| crystal | symmetry | case | theory | remark | result |
|---|---|---|---|---|---|
| Ta4N5 | I4/m | interstitial Ca | PBEsol on r2SCAN geometries | not checked against measurements | solution energy of Ca relative to bulk Ca -0.01 eV |
| added Sc atom in a-SiN:H (H content 20 at.%) | - | q = +2 e, Fermi level in mid-gap, arithmetic mean over the global-minimum sites of the cells | DD-PBE0 on r2SCAN geometries | not checked against measurements; the glass is a bond-switching model; the guest binds to a flaw of the glass in some cells | E_sol (ref. free Sc atom) -3.96 eV |
| an extra Y atom in fluorosilicate glass (SiOF) with 7% F | - | charge +2, Fermi level at mid-gap, mean over cells' lowest sites | r2SCAN+rVV10 on r2SCAN geometries | not checked against measurements; the glass is a bond-switching model | solution energy referenced to bulk Y -0.15 eV; E_sol (ref. free Y atom) -4.48 eV |
| Ni3Si (nickel silicide) | Pm-3m, No. 221 | tantalum at the silicon position, chemical-potential range limited by precipitation of the pure elements or by vacancies forming spontaneously, without other compounds as competing phases | r²SCAN | not checked against measurements | solution energy of Ta under Ni-rich conditions, relative to bulk Ta -1.01 eV; solution energy of Ta under Si-rich conditions, relative to bulk Ta 0.73 eV |
| NiSi (nickel silicide) | Pnma, No. 62 | interstitial iodine, ground-state site, I source: HI, by-product: H2 | r2SCAN+rVV10 on rescaled r2SCAN geometries | not checked against measurements; the lowest interstitial has a host atom off its site, which may take a high barrier to reach; the small cell strains the interstitial, raising its energy | solution energy without ZPE correction 6.78 eV; solution energy with zero-point vibrational energy (ZPVE) evaluated at the r2SCAN level 6.80 eV |
| platinum interstitial in amorphous HfO2 | - | q = +3 e, Fermi level in mid-gap, arithmetic mean over the global-minimum sites of the cells | HSE06 on r2SCAN geometries | not checked against measurements; a learned potential made the glass | E_sol (ref. free Pt atom) -0.73 eV |
| niobium interstitial in amorphous W2C | - | largest-void insertion with ionic relaxation, mean of the per-site values | r²SCAN | not checked against measurements; a learned potential made the glass; an estimate, as the glass settled further at some sites | solution energy referenced to bulk Nb 0.14 eV |
| IrAl intermetallic | Pm-3m, No. 221 | germanium at the aluminum position | optB86b-vdW on r2SCAN geometries | not checked against measurements | dissolution energy of Ge with elemental bulk Ge and Al as reference states 2.55 eV |
| WC (tungsten carbide) | P-6m2, No. 187 | N trapped at a vacancy of W, N in V_W (5 W, 1 C nearby), displaced host C, solution energy with vacancy formation, μ_N from N2(g), μ_W = elemental W | PBEsol on rescaled r2SCAN geometries | not checked against measurements | solution energy without ZPE correction 5.83 eV; solution energy with zero-point vibrational energy (ZPVE) evaluated at the r2SCAN level 5.86 eV |
| added cobalt atom in amorphous SiO2 of normal density made by bond switching | - | q = +1 e, Fermi level in mid-gap, arithmetic mean over the global-minimum sites of the cells | HSE06 on r2SCAN geometries | not checked against measurements; the glass is a bond-switching model | E_sol (ref. free Co atom) -1.86 eV |
| V2AlC | P63/mmc | Cl trapped at a vacancy of C, Cl next to 6 V, including the vacancy's formation, Cl taken from HCl with release of H2, removed C referred to the pure element | r2SCAN+rVV10 on rescaled r2SCAN geometries | not checked against measurements | solution energy without ZPE correction 4.59 eV; solution energy with zero-point vibrational energy (ZPVE) evaluated at the r2SCAN level 4.62 eV |
| OsAl intermetallic | Pm-3m, No. 221 | copper at the aluminum position, chemical-potential range limited by precipitation of the pure elements or by vacancies forming spontaneously, without other compounds as competing phases | PBEsol on r2SCAN geometries | not checked against measurements | solution energy of Cu under Os-rich conditions, relative to bulk Cu 1.29 eV; solution energy of Cu under Al-rich conditions, relative to bulk Cu 2.00 eV |
| gallium interstitial in amorphous LaAlO3 | - | q = 0, ensemble mean over amorphous models, lowest-energy site in each | PBEsol on r2SCAN geometries | not checked against measurements; a learned potential made the glass; charge or spin leaves the guest in some cells | solution energy referenced to bulk Ga 1.95 eV; E_sol (ref. free Ga atom) -1.11 eV |
| TaC (tantalum carbide) | Fm-3m, No. 225 | iridium at the carbon position | optB86b-vdW on r2SCAN geometries | not checked against measurements | solution energy of Ir relative to bulk Ir and diamond 4.90 eV |
| iridium interstitial in amorphous SrTiO3 | - | q = -1 e, Fermi level in mid-gap, arithmetic mean over the global-minimum sites of the cells | PBEsol on r2SCAN geometries | not checked against measurements; a learned potential made the glass | solution energy referenced to bulk Ir 3.64 eV; E_sol (ref. free Ir atom) -4.74 eV |
| Ti2AlC | P63/mmc | F trapped at a vacancy of C, F next to 6 Ti, including the vacancy's formation, F taken from F2 gas, removed C referred to the pure element | RPBE on rescaled r2SCAN geometries | not checked against measurements | solution energy without ZPE correction -0.75 eV; solution energy with zero-point vibrational energy (ZPVE) evaluated at the r2SCAN level -0.72 eV |
| Ta2N (tantalum nitride) | P-31m, No. 162 | rhodium at the nitrogen position, energetically preferred site among the inequivalent ones | r²SCAN | not checked against measurements | solution energy of Rh relative to bulk Rh and N2 6.91 eV |
| Pd2Si (palladium silicide) | P-62m, No. 189 | interstitial chlorine, ground-state interstitial configuration, 9 Pd + 2 Si nearest neighbours of Cl, Si host atoms displaced from ideal positions, HCl source with H2 by-product | r2SCAN+rVV10 on rescaled r2SCAN geometries | not checked against measurements | solution energy without ZPE correction 3.06 eV; solution energy with zero-point vibrational energy (ZPVE) evaluated at the r2SCAN level 3.04 eV |
| TiAlN2 (titanium aluminum nitride) | I4_1/amd, No. 141 | B trapped at a vacancy of Ti, CN = 3 (N) around B, one Al moved to an Ti site, incl. vacancy formation, μ(B) from B2H6 with H2 released, μ(Ti) from pure Ti | PBEsol on rescaled r2SCAN geometries | not checked against measurements | solution energy without ZPE correction 4.08 eV; solution energy with zero-point vibrational energy (ZPVE) evaluated at the r2SCAN level 3.79 eV |
| Mo3Si (molybdenum silicide) | Pm-3n, No. 223 | calcium at the silicon position, chemical-potential range limited by precipitation of the pure elements or by vacancies forming spontaneously, without other compounds as competing phases | RPBE on r2SCAN geometries | not checked against measurements | solution energy of Ca under Mo-rich conditions, relative to bulk Ca 3.93 eV; solution energy of Ca under Si-rich conditions, relative to bulk Ca 5.16 eV |
| amorphous GeS2 | - | one NH3 molecule, at one cell's lowest site, centred 2.14 Å from the nearest atom of the undisturbed glass, closest contact N to Ge 1.99 Å | rev-vdW-DF2 on r2SCAN+rVV10 geometries | not checked against measurements; a learned potential made the glass; bonds of the glass change | gas insertion energy E_ins (w.r.t. the free gas, negative for binding) -0.82 eV |
| Ta | P4_2/mnm, No. 136 | interstitial manganese | optB86b-vdW on r2SCAN geometries | not checked against measurements | solution energy of Mn relative to bulk Mn 1.51 eV |
| ZrSi2 (zirconium silicide) | Cmcm, No. 63 | O trapped at a vacancy of Zr, O neighboring 2 Si, incl. Zr vacancy formation, μ_O from O2(g), μ_Zr from pure Zr | r²SCAN | not checked against measurements | solution energy without ZPE correction 1.53 eV; solution energy E_sol including zero-point energy 1.56 eV |
| thallium interstitial in amorphous Al2O3 | - | q = 0, ensemble mean over amorphous models, lowest-energy site in each | r²SCAN | not checked against measurements; a learned potential made the glass; charge or spin leaves the guest in some cells | solution energy referenced to bulk Tl 2.64 eV; E_sol (ref. free Tl atom) 0.56 eV |
| RuO2 (ruthenium oxide) | P4_2/mnm, No. 136 | interstitial argon, lowest-energy site, Ar coordinated by 7 O and 1 Ru, host Ru atoms pushed off their lattice sites, referenced to Ar gas | RPBE on rescaled r2SCAN geometries | not checked against measurements; run without spin, though r2SCAN would give the crystal moments; the small cell strains the interstitial, raising its energy | solution energy without ZPE correction 8.38 eV; solution energy with zero-point vibrational energy (ZPVE) evaluated at the r2SCAN level 8.44 eV |
| Ni2Al3 intermetallic | P-3m1, No. 164 | iridium at the aluminum position, lowest of the nonequivalent sites, elemental-reference or zero-vacancy-energy bounds for the rich limits, equilibrium with other compounds disregarded | RPBE on r2SCAN geometries | not checked against measurements | solution energy of Ir under Ni-rich conditions, relative to bulk Ir 0.19 eV; solution energy of Ir under Al-rich conditions, relative to bulk Ir 1.18 eV |
| HfC | Fm-3m | Ir on Hf's site | optB86b-vdW on r2SCAN geometries | not checked against measurements | dissolution energy of Ir with elemental bulk Ir and Hf as reference states 4.51 eV |
| Ti2AlN (titanium aluminum nitride) | P6_3/mmc, No. 194 | interstitial fluorine, most favorable position, F surrounded by 3 Al and 2 Ti atoms, with respect to F in gaseous F2 | r2SCAN+rVV10 on rescaled r2SCAN geometries | not checked against measurements | solution energy without ZPE correction -2.77 eV; solution energy with zero-point vibrational energy (ZPVE) evaluated at the r2SCAN level -2.75 eV |
| Ta2C (tantalum carbide) | P-3m1, No. 164 | zinc at the tantalum position | RPBE on r2SCAN geometries | not checked against measurements | dissolution energy of Zn with elemental bulk Zn and Ta as reference states 2.96 eV |
| Mo3Al | Pm-3n | interstitial C, most stable site, C next to 4 Mo and 2 Al, C taken from diamond | r2SCAN+rVV10 on rescaled r2SCAN geometries | not checked against measurements | solution energy without ZPE correction 2.61 eV |
| Ta2AlC (tantalum aluminum carbide) | P6_3/mmc, No. 194 | interstitial titanium | optB86b-vdW on r2SCAN geometries | not checked against measurements; a lower, disordered structure isn't counted; a lower resting form isn't counted; it pushes an atom of Al off its site | solution energy of Ti relative to bulk Ti 2.38 eV |
| Ru2Al3 intermetallic | I4/mmm, No. 139 | gallium at the aluminum position, lowest of the nonequivalent sites, elemental-reference or zero-vacancy-energy bounds for the rich limits, equilibrium with other compounds disregarded | RPBE on r2SCAN geometries | not checked against measurements | solution energy of Ga under Ru-rich conditions, relative to bulk Ga -0.51 eV; solution energy of Ga under Al-rich conditions, relative to bulk Ga 0.61 eV |